Calculations on a (100)-oriented surface of cesium bromide CsBr2 (space group I4/mmm) (12.2 Å thick layer) with DFT-r2SCAN yield an ionization potential of 5.33 eV.

Calculations on a freestanding sheet of Mn2GeI6 (space group P-31m) (1 layer thick) with DFT-r2SCAN (remark: not the ground state) yield an ionization potential of 6.04 eV.

Calculations on a (100)-oriented surface of LiMgCl2Br (space group P21/m) (12.5 Å thick layer) with SG4 yield an ionization potential of 7.18 eV.

With DFT-HSE06, we obtain for a neutral S antisite on the Pt site in a sheet of ordered HfPtS1.5Se2.5 (supercell of 36 atoms) (remark: doubtful) an ionization potential of 6.10 eV.

Calculations on the (11-20) surface of Ge6SiC (space group R3m) (3.8 Å film) with rev-vdW-DF2 yield an ionization potential of 4.56 eV.

Calculations on a sheet of TeSe2 (space group R-3m) (2 layers) with rev-vdW-DF2 (remark: doubtful: the reference from which the result counts may be unsound) yield an ionization potential of 5.69 eV.

Calculations on the (100) surface of Ba2CuGe2O7 (space group P-421m) (8.5 Å film) with DFT-r2SCAN yield an ionization potential of 4.07 eV.

With DFT-r2SCAN, we obtain for a (100)-oriented surface of ordered Cd0.6Zn0.4S0.6Se0.4 (space group Imm2) (8.1 Å thick layer) an ionization potential of 5.97 eV.

With DFT-r2SCAN, we obtain for the (100) surface of CaAl2Te4 (space group I422) (16.0 Å film) an ionization potential of 5.91 eV.

With r2SCAN+rVV10, we obtain for the (010) surface of BiIn3Se6 (space group P21/m) (8.3 Å film) an ionization potential of 6.06 eV.

Measurements on CdF2 (Fm-3m) find an ionisation energy of 11.7 eV (photoemission threshold, UPS). Calculations on a (110)-oriented surface of cadmium fluoride CdF2 (space group P42/mnm) (7.2 Å thick layer) with DFT-r2SCAN yield an ionization potential of 8.56 eV.

With DFT-HSE06, we obtain for a (110)-oriented film of ordered GaP0.5As0.5 (thickness of about 10 Å, with substitution of the outermost As by N) (remark: doubtful: the cells may differ in a second way, such as a distortion that only some of them made, so their differences needn't come from the stated change) an ionization potential of 4.94 eV.

With DFT-r2SCAN, we obtain for the (11-20) surface of Cs2K2CdP2 (space group R-3m) (5.8 Å film) an ionization potential of 2.00 eV.

Calculations on a (100)-oriented surface of potassium indium telluride KInTe2 (space group I4/mcm) (12.8 Å thick layer) with MGGAC yield an ionization potential of 6.00 eV.

With DFT-PBEsol, we obtain for the (010) surface of In4GaPAs4 (space group Cm) (8.4 Å film) an ionization potential of 5.00 eV.

With DFT-HSE06, we obtain for a (001)-oriented surface of ScSeS (space group C2/m) (20.2 Å thick layer) an ionization potential of 5.55 eV.